Q: What does r²SCAN+rVV10 give for the (001) surface of Sb4As3Te in Pm?
A: The γ_surf is 0.29 J m⁻².